{"formula": "zincblende gallium(III) arsenide", "case": "Te dopant on an As site neighboring an As-site vacancy, ground-state configuration along the migration path", "xc": "PBEsol", "remark": "a rival form or path lies close; the same calculation in r2SCAN missed its lab check", "lowest principal value of the elastic dipole (positive if it expands the crystal) (charge -2, Fermi level at the valence band top) [eV]": -10.0, "middle principal value of the elastic dipole (positive if it expands the crystal) (charge -2, Fermi level at the valence band top) [eV]": 1.5, "highest principal value of the elastic dipole (positive if it expands the crystal) (charge -2, Fermi level at the valence band top) [eV]": 2.2}
{"formula": "hexagonal lanthanum(III) oxide", "sg": "P-3m1", "case": "Si dopant on a La site, N↑ − N↓ equivalent to 1 μB at q = 0 and 0 μB at q = -1, higher-lying local minimum at q = 0", "xc": "DD-r²SCAN", "remark": "one charge is never the lowest (negative U); the host also self-traps holes; such barriers missed their lab check, and real ones can be far lower", "classical capture barrier from the configuration-coordinate curves (hole capture at charge -1) [eV]": 1.66, "Marcus capture barrier (hole capture at charge -1) [eV]": 1.45}
{"formula": "a-InGaO (In:Ga = 3:1)", "case": "In atom (bonded to 5 O; 3.46 Å from the defect) at an O vacancy holding one H (charge +1; as H on metal; the missing O was bonded to 4 In; nearest metals In at 2.2 Å, In at 2.4 Å, In at 2.6 Å, In at 2.7 Å and Ga at 2.9 Å)", "xc": "r2SCAN", "remark": "not checked against measurements; a learned potential made the glass; without the cell's charged background, about 0.2 eV higher per unit of positive charge; with the core hole its sign may differ", "initial-state In 1s binding-energy shift (relative to its element's mean in the defect-free film) [eV]": -0.32, "initial-state In 1s binding-energy shift (relative to the same atom without the defect) [eV]": 0.04}
{"formula": "(101) face of α-cristobalite SiO₂, hydroxylated with 4.9 single silanols per nm², then loaded with 4.9 HCl per nm²", "case": "one impact of a neutral 25 eV Ar atom, normal incidence (θ = 0°), target point 0.1 Å from the highest Si atom, passing 1.42 Å from Cl 2.3 Å above the top and 0.07 Å from H 0.8 Å above the top, slab held at 0 K, depth below the uppermost host atom (negative values above it)", "xc": "r²SCAN molecular dynamics", "remark": "one trajectory, not a mean", "distance from the projectile to its nearest atom (at 33.9 fs) [Å]": 1.92, "distance from the projectile to its nearest atom (at 41.4 fs) [Å]": 1.77, "distance from the projectile to its nearest atom (at 87.5 fs) [Å]": 2.59, "distance from the projectile to its nearest atom (at 161.7 fs) [Å]": 2.52, "distance from the projectile to its nearest atom (at 304.7 fs) [Å]": 3.23, "distance from the projectile to its nearest atom (at 443.7 fs) [Å]": 2.88}
{"formula": "cubic Y2O3", "sg": "Ia-3", "case": "Mn on Y's site, on the Y site with 6 O neighbours at a mean 2.28 Å, net spin 4 μB at charge 0 and 5 μB at charge -1", "xc": "r2SCAN", "remark": "the carrier changes its orbital on the way; the host also self-traps holes; such barriers missed their lab check, and real ones can be far lower", "Marcus capture barrier (hole capture at charge -1) [eV]": 0.12}
{"formula": "gaseous AlCpCl2", "case": "name: dichloro(cyclopentadienyl)aluminium", "xc": "binary-encounter-Bethe (BEB) theory on G0W0 levels//ωB97X-D3(BJ)", "remark": "this method missed its lab check", "peak total electron-impact ionization cross section [Å²]": 21.0}
{"formula": "a single Co adatom on Cu(111) with Ni in a quarter of its top layer", "xc": "r²SCAN+rVV10", "remark": "not checked against measurements; the added element's arrangement is assumed", "hopping diffusion barrier in the easiest direction [eV]": 0.312}
{"formula": "onefold-coordinated O atom bonded to a single Si near the interface of amorphous SiO₂ on monolayer MoS₂", "case": "1.6 Å into the amorphous SiO2 from interface 1, total charge 0, reaction: O-H + H′2 → O-H′ + HH′", "xc": "r²SCAN+rVV10", "remark": "one path at one site in one model; only H's modes are counted; the same calculation in HSE06 missed its lab check", "zero-point correction to the forward barrier (with hydrogen) [eV]": 0.008, "zero-point correction to the forward barrier (with deuterium) [eV]": 0.006, "zero-point correction to the reverse barrier (with hydrogen) [eV]": 0.010, "zero-point correction to the reverse barrier (with deuterium) [eV]": 0.007, "zero-point correction to the reaction energy (with hydrogen) [eV]": -0.001, "zero-point correction to the reaction energy (with deuterium) [eV]": -0.001}
{"formula": "zirconium disilicide (ZrSi₂)", "sg": "Cmcm", "case": "phosphorus trapped by the silicon vacancy, energetically preferred Si site, 2 Si and 6 Zr around P, vacancy creation energy counted, P supplied by P2 gas, removed Si transferred to its elemental reservoir", "xc": "r2SCAN", "remark": "not checked against measurements", "solution energy (without zero-point energy) [eV]": -1.05, "solution energy (with zero-point energy) [eV]": -1.02}
{"formula": "a-InZnO (In:Zn = 1:5)", "case": "Zn atom (bonded to 4 O at 1.95 to 2.07 Å), quenched structure 5, no defects", "xc": "r2SCAN", "remark": "such values missed their lab check; a learned potential made the glass", "quadrupole coupling C_Q of ⁶⁷Zn [MHz]": 25.6, "field-gradient asymmetry η": 0.53}
{"formula": "amorphous In-Ga-Zn oxide (In:Ga:Zn = 1:3:2)", "case": "O atom (of a hydroxyl; neighbours Ga at 1.86 Å (which has 4 O), Zn at 2.07 Å (5 O); H at 0.969 Å; 0.97 Å from the defect) at interstitial H (charge -1; as a hydroxyl; nearest metals Ga at 2.3 Å, Zn at 2.5 Å, Zn at 3.0 Å, In at 3.2 Å and Zn at 3.4 Å)", "xc": "HSE06 ΔSCF on r²SCAN geometries", "remark": "a learned potential made the glass; metals trap two of the electrons, and in HSE06 such forms are almost never as stable as charge +1; without the cell's charged background, about 0.2 eV higher per unit of positive charge", "core-level O 1s binding-energy shift (relative to its element's mean in the defect-free film) [eV]": 1.94}
{"formula": "2H-aluminium nitride", "case": "Zn dopant on an Al site neighboring a Zr dopant on an Al site, charge -1, spin 1/2, about Cs symmetry, nucleus: Al with 4 N at 1.86 to 1.91 Å, 3.32 Å from the atom with the most spin, mean of 2 alike", "xc": "PBEsol on HSE06 geometries", "remark": "the isotropic part lacks core polarization", "isotropic ²⁷Al hyperfine coupling a [MHz]": 12.7, "axial ²⁷Al hyperfine coupling b (A∥ = a + 2b) [MHz]": 1.29}
{"formula": "hydroxylated α-Al₂O₃(0001) with 15.3 bridging OH/nm²", "case": "reaction O-H* + O-Co(C5H5)* → (O)2Co* + CpH (later ligand exchange; following O-H* + CoCp2 → O-Co(C5H5)* + CpH; the grafted Co is bonded to one O and two OH of the surface), 1.37 nm² slab cell", "xc": "RPBE//r²SCAN+rVV10", "remark": "r2SCAN+rVV10 missed its lab check on barriers; a spin crossing wasn't calculated; the reference surface isn't in its lowest form; the surface rearranged as it relaxed", "activation barrier (largest rise from a minimum to a saddle) [eV]": 1.60}
{"formula": "CH₃* on iPr-DAD-precovered Si-terminated CoSi₂(111) (0.7 iPr-DAD per nm²)", "case": "1.49 nm² cell, iPr-dad: 1,4-diisopropyl-1,4-diazabutadiene", "xc": "rev-vdW-DF2", "remark": "this method missed its lab check on clean surfaces", "adsorption energy (negative if bound) [eV]": -2.36}
{"formula": "Si-N bond breaking by H2O, with assistance from H₃PO₄, in the water-solvated SiF₃-NHSi(CH₃)₃ cluster model of SiCN", "case": "3 extra explicit H2O, [etchant] = 1 M, associative pathway", "xc": "PBE0-D3(BJ)/SMD//B3LYP-D4", "remark": "this method missed its lab check", "Gibbs energy of the reactant complex relative to the separated reactants (25 °C) [kJ/mol]": 23.7, "Gibbs energy of the first transition state relative to the separated reactants (Si-O forms, 25 °C) [kJ/mol]": 35.8, "Gibbs energy of the first intermediate relative to the separated reactants (adduct, 25 °C) [kJ/mol]": 23.1, "Gibbs energy of the second transition state relative to the separated reactants (H transfer, 25 °C) [kJ/mol]": 20.1, "Gibbs energy of the second intermediate relative to the separated reactants (adduct, 25 °C) [kJ/mol]": -18.6, "Gibbs energy of the third transition state relative to the separated reactants (Si-O forms, 25 °C) [kJ/mol]": 3.8}
{"formula": "amorphous In-Ga-Zn oxide (In:Ga:Zn = 1:3:6)", "case": "Zn atom (bonded to 4 O; 3.45 Å from the defect) at an O vacancy holding one H (charge -1; as H on metal; the missing O was bonded to 1 Ga and 3 Zn; nearest metals Ga at 1.8 Å, Zn at 2.0 Å, Zn at 2.0 Å, Zn at 2.6 Å and In at 3.3 Å)", "xc": "HSE06 on r²SCAN geometries", "remark": "such values missed their lab check; a learned potential made the glass; it may ionize in a larger cell; metals trap two of the electrons, and in HSE06 such forms are almost never as stable as charge +1", "quadrupole coupling C_Q of ⁶⁷Zn [MHz]": 23.4}